DFT results

Crystal & Space group & System & Theory & Volume [Å³ per atom] \\
\hline
cubic Y$_{2}$BaO$_{4}$ & Fd$\bar{3}$m, No. 227 & +0.75% biaxial strain in the (110) plane & PBEsol & 17.4 \\